Simulation summary

bare Rh(111) slab, surface Rh atom (bonded to 9 Rh, and to F of the adsorbate; 0.1 Å above the adsorbate-free surface's top heavy atom; one of 3 alike) beside intact adsorbed WF6, coverage 1.01 per nm² by r2SCAN on r2SCAN+rVV10 geometries => Bader atomic charge q(Rh) in the electronic ground state 0.16 e, net Bader charge of the core-ionized rhodium atom, core-hole charge included 0.03 e, initial-state Rh 3d5/2 CLS range over like atoms (max − min) 0.12 eV